Calculated properties

* a regular Si-O bond near the interface of SiO2 on Si0.75Ge0.25(001) strained to Si, 0.6 Å into the Si0.75Ge0.25 from interface 1, total charge 0, reaction: Si-O + H2O → Si-OH + H-O: r2SCAN meta-GGA (remark: one path at one site in one model; the products have a lower arrangement; not checked against measurements) reverse barrier 0.21 eV, reaction energy (final less initial state) 1.43 eV
* am-HfO2 with 6.7 F per nm² of surface, etch step *HfF4 + HCl(g) → *HfF4-Cl + H (on 1 O) (HCl splitting its H-Cl bond), at a site where one Hf atom starts bonded to O at 1.96, O at 2.03, O at 2.03, F at 2.16, F at 2.18, F at 2.25, F at 2.43 Å, 1.19 nm² cell: r2SCAN+rVV10 (remark: not checked against measurements; a barrierless path may exist; a higher saddle may lie on the way; one patch of a glass that a learned potential made; one site of one small amorphous model; other bonds change too; the product isn't quite the equation's; the saddle covers only a later part of the step; the saddle covers only part of the step; the saddle may be that of another motion; the surface is metastable, as it has a lower form) reverse barrier 0.61 eV
* (101) surface of α-cristobalite SiO2 with a single-silanol density of 4.9 nm⁻², etch step (*O)3Si(NH2) + HCl(g) → (*O)3SiCl + NH3(g) (HCl replacing NH2), 1.63 nm² cell: HSE06-D3(BJ)//r2SCAN+rVV10 with a CCSD(T) cluster correction (remark: r2SCAN+rVV10 missed its lab check on barriers; a higher saddle may lie on the way; the saddle covers only a later part of the step; the saddle covers only part of the step) reverse barrier (from the adsorbed products) 0.39 eV
* an O vacancy near the interface of amorphous HfO2 on amorphous In3GaZn2O8, 6.4 Å into the amorphous In3GaZn2O8 from interface 1, total charge +2, reaction: H in the O vacancy + H on a nearby anion → the vacancy + H2: HISS (remark: one path at one site in one model; not checked against measurements) reverse barrier 0.90 eV
* fluorinated β-Ga2O3(010) with 11.6×10¹⁴ F/cm², ligand transfer F* + AlCl(CH3)2 → Cl* + AlF(CH3)2, which hands Cl to a top Ga atom (originally bonded to 3 F and 2 O; already with 2 Cl in place of as many F), 1.37 nm² cell: ωB97M-V//r2SCAN+rVV10 (remark: r2SCAN+rVV10 missed its lab check on barriers; a higher saddle may lie on the way; other bonds change too; the surface is metastable, as it has a lower form) reverse barrier (from the adsorbed products) 0.32 eV
* bare bixbyite In2O3(111), ligand transfer O* + BBr3 → O-BBr2* + Br*, which hands Br to a top In atom (originally bonded to 5 O), 1.78 nm² cell: RPBE//r2SCAN+rVV10 (remark: not checked against measurements; a higher saddle may lie on the way; the barrier may be largely the molecule's release from another site; the ligand ends on another atom; the saddle covers only a later part of the step; the saddle covers only part of the step) reverse barrier 0.09 eV
* hydroxyl-terminated α-Al2O3(0001), 15.3 bridging OH per nm², reaction O-H* + W(NtBu)2(NMe2)2 → O-W(NtBu)2(NMe2)* + HNMe2 (first ligand exchange), 1.37 nm² cell: r2SCAN+rVV10 (remark: this method missed its lab check on barriers; a lower path may exist; other bonds change too) reverse barrier (from the adsorbed products) 0.48 eV
* regular Si-O bond near the interface of HfO2/SiO2 on Si0.75Ge0.25(001) strained to Si, 0.5 Å into the amorphous SiO2 from interface 1, the upper (001) face of Si0.75Ge0.25 against SiO2, total charge 0, reaction: Si-O + H2O → Si-OH + H-O: HSE06 hybrid DFT (remark: one path at one site in one model; may include a change elsewhere in the stack; the end differs between HSE06 and r2SCAN; not checked against measurements) reverse barrier 1.00 eV, reaction energy (final less initial state) 1.71 eV
* Si dangling bond with mixed back-bonding (two C, one N) near nitrided-SiO2-covered 4H-SiC(11-20), 0.6 Å into the 4H-SiC from interface 1, total charge 0, reaction: Si• + HCl → Si-Cl + H: HSE06 hybrid DFT (remark: one path at one site in one model; the products have a lower arrangement; not checked against measurements) reverse barrier 0.43 eV
* H-covered Si(001)-2×1, with one P atom just under the site, reaction BH3(g) + H* → BH2* + H2(g) (exchange with a surface group; the two bonds swap partners) at a surface Si atom, 2.36 nm² cell: rev-vdW-DF2//r2SCAN+rVV10 (remark: not checked against measurements; a higher saddle may lie on the way; a state may be no true minimum; the saddle covers only a later part of the step) reverse barrier (from the adsorbed products) 0.14 eV
* regular O site near the interface between amorphous InGaZnO4 and amorphous Al2O3 on top of it, 3.1 Å into the amorphous Al2O3 from interface 2, total charge +1, reaction: O-H → H on another O, sought towards the channel's middle: HSE06 hybrid DFT (remark: one path at one site in one model; may include a change elsewhere in the stack; the products have a lower arrangement; not checked against measurements) reverse barrier 0.31 eV, reaction energy (final less initial state) -0.20 eV
* V_O near the a-HfO2/a-In2O3 interface, 0.3 Å into the amorphous In2O3 from interface 2, total charge 0, reaction: the O vacancy + H2 → 2 H on its cations: r2SCAN+rVV10 (remark: one path at one site in one model; an end point may not be fully relaxed; not checked against measurements) reverse barrier 0.76 eV
* V_N near the Al2O3/Al0.25Ga0.75N(0001) interface, 6.1 Å into the Al0.25Ga0.75N from interface 2, the N face, (000-1), of Al0.25Ga0.75N against Al2O3, total charge +2, reaction: H in the N vacancy → the vacancy + H on a nearby anion: HSE06 hybrid DFT (remark: one path at one site in one model; the products have a lower arrangement; not checked against measurements) reverse barrier 0.83 eV, reaction energy (final less initial state) 1.44 eV
* otherwise H-covered Si(110), reaction Ge2H6(g) → GeH3* + GeH3* (dissociative adsorption) at two bonded surface atoms (bare Si and bare Si), 1.25 nm² cell: r2SCAN+rVV10 (remark: this method missed its lab check on barriers; other bonds change too; the product isn't quite the equation's) reverse barrier 1.06 eV
* near-interface Si dangling bond with two O and one Si back-bonds at SiO2 on Si(110), 1.4 Å into the amorphous SiO2 from interface 1, total charge 0, reaction: Si-H + H2O → Si-OH + H2: HISS (remark: one path at one site in one model; the products have a lower arrangement; not checked against measurements) reverse barrier 1.98 eV, reaction energy (final less initial state) -0.10 eV
* V_S near the interface of amorphous Al2O3 deposited on monolayer MoS2, 1.5 Å into the monolayer MoS2 from interface 1, total charge +1, reaction: H in the S vacancy → the vacancy + H on a nearby anion: HISS (remark: one path at one site in one model; an end point may not be fully relaxed; the path dips below its end; not checked against measurements) reverse barrier 2.80 eV, reaction energy (final less initial state) -0.92 eV
* As dangling bond with one As, one Ga and one In back-bond near the Al2O3/As-terminated In0.5Ga0.5As(001) interface, 1.4 Å into the In0.5Ga0.5As from interface 2, the lower As-terminated (001) face of In0.5Ga0.5As against Al2O3, total charge 0, reaction: As• + NH3 → As-NH2 + H: LC-ωPBE (remark: one path at one site in one model; the bonds that change differ from those named; the released atom ends up bonded, not free; the products have a lower arrangement; not checked against measurements) reverse barrier 0.53 eV, reaction energy (final less initial state) 0.40 eV
* hydrogen-passivated Si0.5Ge0.5(100)-2×1 surface with a single H bonded to every dimer atom, etch step (*Si)GeH3 + *Si-H → *Si + *Si + GeH4(g) (GeH4 leaving, with a neighbour's H; once the site has reacted with 2 H2), at the Ge that starts bonded to H at 1.53, H at 1.53, H at 1.54 and Si at 2.39 Å, whose 2.39 Å bond breaks, 1.22 nm² cell: HSE06-D3(BJ)//r2SCAN+rVV10 (remark: r2SCAN+rVV10 missed its lab check on barriers; may include the relief of strain in an etched pit; one random arrangement of the alloy) reverse barrier (from the adsorbed products) 0.39 eV
* •N=Si2 center near the Si3N4 interface with polar GaN surfaces, 5.5 Å into the amorphous Si3N4 from interface 1, the Ga face, (0001), of GaN against Si3N4, total charge 0, reaction: N• + H2 → N-H + H: RPBE (remark: one path at one site in one model; the released atom ends up bonded, not free; not checked against measurements) reverse barrier 1.02 eV
* otherwise H-covered Si(001)-2×1, reaction Ge2H6(g) → GeH3* + GeH3* (dissociative adsorption; GeH3 goes to the Si atom and GeH3 to the C atom) at the two atoms of one dimer (bare Si and bare C), 2.36 nm² cell: ωB97M-V//r2SCAN+rVV10 (remark: r2SCAN+rVV10 missed its lab check on barriers; other bonds change too; the product isn't quite the equation's) reverse barrier 1.39 eV
* Si_2O≡Si dangling bond near the Si(001)/HfO2 interface, 0.6 Å into the Si from interface 2, the lower (001) face of Si against HfO2, total charge 0, reaction: Si• + NH3 → Si-NH2 + H: HSE06 hybrid DFT (remark: one path at one site in one model; the bonds that change differ from those named; the released atom ends up bonded, not free; not checked against measurements) reverse barrier 0.54 eV
* clean GaN(0001)-(2×2) with Ga adatoms, reaction SiH4(g) → SiH3* + H* (dissociative adsorption; SiH3 goes to the Ga adatom and H to the Ga rest atom) at an adatom and the nearest rest atom (bare Ga and bare Ga), 1.05 nm² cell: ωB97M-V//r2SCAN+rVV10 (remark: r2SCAN+rVV10 missed its lab check on barriers; other bonds change too; the product isn't quite the equation's) reverse barrier 1.34 eV
* dangling orbital on indium coordinated by two As and one O in the vicinity of the interface that HfO2 forms with the In-terminated (001) surface of InAs, 0.3 Å into the InAs from interface 1, the upper cation-terminated (001) face of InAs against HfO2, total charge 0, reaction: In• + H2 → In-H + H: RPBE (remark: one path at one site in one model; the released atom ends up bonded, not free; an end point may not be fully relaxed; the path dips below its end; not checked against measurements) reverse barrier 0.02 eV, reaction energy (final less initial state) 1.34 eV
* V_O near the m-HfO2(001)/a-SiO2 interface, 1.5 Å into the monoclinic HfO2 from interface 1, total charge 0, reaction: the O vacancy + H2 → 2 H on its cations: r2SCAN+rVV10 (remark: one path at one site in one model; the H2 is bound to the site; a doubtful saddle; no saddle lies above both ends; not checked against measurements) reverse barrier 1.35 eV
* regular O site near the interface between amorphous InGaZnO4 and amorphous HfO2 on top of it, 4.1 Å into the amorphous InGaZnO4 from interface 2, total charge +1, reaction: O-H → H on another O, sought towards the channel's middle: HISS (remark: one path at one site in one model; the end is hardly a minimum; the products have a lower arrangement; not checked against measurements) reverse barrier 0.02 eV, reaction energy (final less initial state) 0.68 eV
* 2×1-reconstructed Ge(001), otherwise Cl-terminated, reaction GeH4(g) → GeH3* + H* (dissociative adsorption) at the two atoms of one dimer (bare Ge and bare Ge), 2.56 nm² cell: RPBE//r2SCAN+rVV10 (remark: r2SCAN+rVV10 missed its lab check on barriers; other bonds change too; the product isn't quite the equation's) reverse barrier 0.36 eV
* 2×1-reconstructed Ge(001), otherwise H-terminated, reaction GeH4(g) → GeH3* + H* (dissociative adsorption; GeH3 goes to the Ge atom and H to the Sn atom) at the two atoms of one dimer (bare Ge and bare Sn), 2.56 nm² cell: r2SCAN+rVV10 (remark: this method missed its lab check on barriers; other bonds change too; the product isn't quite the equation's) reverse barrier 0.70 eV
* V_O defect in the vicinity of the interface between Al2O3 and the Ga-terminated (001) surface of GaAs, 0.1 Å into the amorphous Al2O3 from interface 1, the upper cation-terminated (001) face of GaAs against Al2O3, total charge +1, reaction: H in the O vacancy → the vacancy + H on a nearby anion: r2SCAN meta-GGA (remark: one path at one site in one model; the products have a lower arrangement; not checked against measurements) reverse barrier 0.40 eV, reaction energy (final less initial state) 1.02 eV
* regular Zn-O bond near the a-Al2O3/a-In3GaZn2O8 interface, 0.6 Å into the amorphous In3GaZn2O8 from interface 2, total charge 0, reaction: Zn-O + H2 → Zn-H + H-O: HISS (remark: one path at one site in one model; may include a change elsewhere in the stack; not checked against measurements) reverse barrier 1.17 eV
* Si dangling bond back-bonded to three C atoms near the Al2O3/4H-SiC(0001) interface, 0.9 Å into the 4H-SiC from interface 1, the Si face, (0001), of 4H-SiC against Al2O3, total charge +1, reaction: Si-H + H on an anion → bare Si + H2: HISS (remark: one path at one site in one model; the end was held apart, and is no minimum; the H2 is bound to the site; a doubtful saddle; no saddle lies above both ends; the same calculation in HSE06 missed its lab check) reverse barrier 0.00 eV
* a regular O atom near the interface of amorphous SiO2 on amorphous InGaZnO4 (model 2), 1.7 Å into the amorphous SiO2 from interface 1, total charge +1, reaction: O-H → H on another O, sought towards the channel's middle: r2SCAN meta-GGA (remark: one path at one site in one model; not checked against measurements) reverse barrier 1.12 eV
* AlN(0001), with three F for every four top Al atoms, etch step *AlF2 + HF(g) → *AlF2-F + H (on 1 N) (HF splitting its H-F bond), 1.00 nm² cell: HSE06-D3(BJ)//r2SCAN+rVV10 (remark: not checked against measurements; other bonds change too; the polar slab has an unscreened field; the product isn't quite the equation's) reverse barrier 0.84 eV